We ran LDA on Sc3InTi2Zn2N2 [Fmmm] (remark: doubtful: it includes the strain energy of another functional's geometry) and found that its mixing energy relative to Sc2TiZnN and In2TiZnN in the P4/mmm structure is -15.08 meV per atom.